DFT results

r2SCAN+rVV10 predicts that the etch step (*Ge)GeHF2 + HF(g) + H2O(g) → *GeH + GeHF3(g) + H2O(g) (HF breaking the last Ge-Ge back bond, with H2O as the proton's relay) on Ge(111):H (1 H per top Ge) (supercell cross-section 1.25 nm²) has a Ge-F distance at the transition state (a bond that the reaction forms) of 1.81 Å, a O-H distance at the transition state (a bond that the reaction forms) of 0.98 Å, a Ge-H distance at the transition state (a bond that the reaction forms) of 1.82 Å, a scissile F–H bond length in the transition structure of 3.31 Å, a scissile O–H bond length in the transition structure of 1.36 Å and a TS bond distance of the Ge–Ge bond cleaved in the reaction of 2.65 Å.